Simulation summary

Crystal	Method	Remark	Rate per path of exchange with a surface atom (25 °C) [s⁻¹]	Rate per path of exchange with a surface atom (100 °C) [s⁻¹]	Rate per path of exchange with a surface atom (250 °C) [s⁻¹]	Rate per path of exchange with a surface atom (400 °C) [s⁻¹]
a single V adatom on Cu(110)	transition-state theory on PBEsol with r²SCAN+rVV10's prefactor	the same calculation in r2SCAN+rVV10 missed its lab check on barriers; the adatom is metastable, as it's lower once it enters or rearranges the surface; the prefactor is assumed, and may be tenfold off	1.2e+08	8.5e+08	8.2e+09	2.9e+10
Mo/Zr(0001) (single adatom)	transition-state theory on r²SCAN+rVV10 with PBEsol's prefactor	this method missed its lab check on barriers; functionals disagree on its spin; the slab's magnetism may be an artefact; the prefactor is assumed, and may be tenfold off	16000	690000	5.1e+07	5.4e+08
a single Mo adatom on Au(111) under 3% of biaxial tension	transition-state theory on RPBE with r²SCAN+rVV10's prefactor	not checked against measurements; a lower route may have been missed; a lower site may have been missed; the adatom is metastable, as it's lower once it enters or rearranges the surface; functionals disagree on its spin; the prefactor is assumed, and may be tenfold off; only a scale, as the barrier is under 3 kT	7.9e+11	9.8e+11	1.3e+12	1.4e+12
single Co adatom on Mo(110) with Ge in a quarter of its top layer	transition-state theory on PBEsol with r²SCAN+rVV10's prefactor	not checked against measurements; the added element's arrangement is assumed; the prefactor is assumed, and may be tenfold off	3.9e+06	5.9e+07	1.3e+09	7.1e+09
Nb/Pt(100) (single adatom)	transition-state theory on PBEsol with r²SCAN+rVV10's prefactor	the same calculation in r2SCAN+rVV10 missed its lab check on barriers; the adatom is metastable, as it's lower once it enters or rearranges the surface; the prefactor is assumed, and may be tenfold off	2.7e+06	4.6e+07	1.1e+09	6.7e+09
W/Ir(110) (single adatom)	transition-state theory on PBEsol	the same calculation in r2SCAN+rVV10 missed its lab check on barriers; the prefactor is assumed, and may be tenfold off	0.0011	1.2	3500	290000
single Co adatom on Ta(110) with Pt in a quarter of its top layer	transition-state theory on PBEsol with r²SCAN+rVV10's prefactor	not checked against measurements; may be too low, as the atom has already sunk at this saddle; the added element's arrangement is assumed; the prefactor is assumed, and may be tenfold off	45	7600	2.6e+06	6.7e+07